First-principles data

a bilayer of PtSSe (S-Pt-Se from the bottom) on GaS in AbbA CaB stacking, sites lettered from the bottom, anions in capitals, strained to a common lattice
functional: optB86b-vdW
remark: not checked against measurements
valence band maximum with respect to the top-surface vacuum level: -5.356 eV
conduction band edge with respect to the vacuum level above the slab: -4.234 eV

4-layer GaSe with AbbA BccB CaaC AccA stacking, registry given bottom first, anions in caps
functional: optB86b-vdW
remark: not checked against measurements
valence band maximum with respect to the top-surface vacuum level: -5.415 eV
conduction band edge with respect to the vacuum level above the slab: -4.303 eV

bilayer of MoSiGeN4 (N-Ge-N-Mo-N-Si-N from the bottom) on MoSi2N4 in AbBcBbA CbBaBbC stacking, stacking notation starts at the bottom, capitals mark anions, common in-plane lattice imposed on the layers
functional: rev-vdW-DF2
remark: not checked against measurements
valence band maximum with respect to the top-surface vacuum level: -4.943 eV
conduction band edge with respect to the vacuum level above the slab: -3.942 eV

a bilayer of PtSSe (S-Pt-Se from the bottom) on PtSe2 in AbC BcA stacking, sites lettered from the bottom, anions in capitals, strained to a common lattice
functional: DFT (LDA)
remark: not checked against measurements
valence band maximum with respect to the top-surface vacuum level: -5.042 eV
conduction band edge with respect to the vacuum level above the slab: -4.441 eV

antiparallel-oriented AlTe bilayer (GaSe-type), AbbA-CbbC, registry given bottom first, anions in caps
functional: rev-vdW-DF2
remark: not checked against measurements
valence band maximum with respect to the top-surface vacuum level: -5.204 eV
conduction band edge with respect to the vacuum level above the slab: -3.788 eV

a bilayer of WSSe (Se-W-S from the bottom) on WSSe (S-W-Se from the bottom) in AbA BcB stacking, at +4% biaxial strain, sites lettered from the bottom, anions in capitals
functional: rev-vdW-DF2 with spin-orbit coupling
remark: not checked against measurements
valence band maximum at the Γ point with respect to the top-surface vacuum level: -5.650 eV
share of the VBM partial charge density in layer 1 from the bottom: 42 %
share of the VBM partial charge density in layer 2 from the bottom: 58 %
energy of the conduction band bottom at K with the top-side vacuum level set to zero: -4.948 eV
CBM weight on layer 1 from the bottom: 100 %
CBM weight on layer 2 from the bottom: 0.00 %

4-layer stack of GaS in AbbA CaaC AccA CbbC stacking, registry given bottom first, anions in caps
functional: HSE06 on r2SCAN+rVV10 geometries
remark: not checked against measurements
valence band maximum at the Γ point with respect to the top-surface vacuum level: -6.280 eV
share of the VBM partial charge density in layer 1 from the bottom: 14 %
share of the VBM partial charge density in layer 2 from the bottom: 36 %
share of the VBM partial charge density in layer 3 from the bottom: 36 %
share of the VBM partial charge density in layer 4 from the bottom: 14 %
EC(M) − E_vac,top: -3.732 eV

an antiparallel bilayer of GaSe-type AlSe on GaSe in AbbA CbbC stacking, sites lettered from the bottom, anions in capitals, strained to a common lattice
functional: rev-vdW-DF2 with spin-orbit coupling
remark: not checked against measurements
valence band maximum with respect to the top-side vacuum level, at 0.14 of the Γ→K distance: -5.657 eV
share of the VBM partial charge density in layer 1 from the bottom: 62 %
share of the VBM partial charge density in layer 2 from the bottom: 38 %
EC(M) − E_vac,top: -4.122 eV
CBM weight on layer 1 from the bottom: 32 %
CBM weight on layer 2 from the bottom: 68 %